Calculated properties

We ran LDA (VWN) on HfZrS4 [P-3m1] (-2.4% uniaxial strain along [1-100], other dimensions held) and found that its hole mass (harmonic mean over directions) is 0.549 m_e.
We ran DFT-r2SCAN on CaMg2Bi2 [P-3m1] and found that its elastic Debye temperature is 226.9 K.
When simple cubic As is calculated with SCAN (remark: doubtful), the density of states within about 0.2 eV of the Fermi level is 0.410 states/eV per atom.
When MoCrS4 [P-6m2] is calculated with r2SCAN+rVV10 (remark: doubtful: the gap is so narrow that the bands may be inverted), the mean electron mass is 1.16 m_e.